Calculated properties

Nb2MoVSe8 in Pm was studied in GGA-PBEsol (remark: doubtful), where its mean distance from the Se site to its 3 nearest neighbours equals 2.519 Å.

WTiV<sub>2</sub>Se<sub>8</sub> in C2/m was studied in GGA-PBE, where its mean distance from the Se site to its 3 nearest neighbours equals 2.527 Å.